Calculated properties

| Crystal | Symmetry | Functional | Result |
|---|---|---|---|
| CaIrP | I41md | r²SCAN | CIELAB lightness 74; redness (a*) 1; yellowness (b*) -2; C* (CIELAB color) 2 |
| Mg5ZnGa4 | P4/mmm | r²SCAN | ρ_calc 4.21 g/cm^3 |
| C18H16BrFO2 | P1 | r2SCAN+rVV10 | number of electrons in occupied 4p states per Br atom 5.0; VBM-referenced center of mass of the occupied Br 4p partial DOS -2.12 eV; number of electrons in occupied 2p states per F atom 5.3; VBM-referenced center of mass of the occupied F 2p partial DOS -4.75 eV |
| CsTlPbBi2 | I-4m2 | r2SCAN+rVV10 | volume 39.1 Å³ per atom |